Simulation summary

Y4CoCu3 in Pmm2, Ni substituting for Co, 1 in 4; vdW-DF3-opt1; density of states within about 0.4 eV of the Fermi level: 0.820 states/eV per atom